| crystal | space group | case | theory | remark | energy referenced to the calculation started from parallel spins [meV per Fe atom] |
|---|---|---|---|---|---|
| NaFeH3 | P63/mmc | spin spiral with a rotation angle of 90° | DFT (r2SCAN) | doubtful | 188.1 |
| FeAg2ZnO4 | P2/m | two-up, one-down spin sequence | DFT (r2SCAN) | doubtful | 80.79 |
| SrFeBi2O6 | R3 | spins up-up-down | hybrid DFT (HSE06) | doubtful: the k-mesh, or the interpolation on it, may be too coarse | -0.761 |
| langasite-type Sr3Fe3Si2NbO14 | - | two-up, one-down spin sequence | hybrid DFT (HSE06) | - | -22.22 |
| Na2FeH4 | Fmmm | spin spiral with a rotation angle of 120° | SOGGA | doubtful: it includes the strain energy of another functional's geometry | 70.68 |
| FeCuAl | P4/nmm | uudd state | SCAN+rVV10 | doubtful | 196.2 |
| bcc Fe | Im-3m | two-up, one-down spin sequence | DFT (r2SCAN) | doubtful | 221.2 |
| Na2LiFeH6 | P-3m1 | spin spiral with a rotation angle of 120° | DFT (LDA) | doubtful: the smearing may have much effect on the result | 1.029 |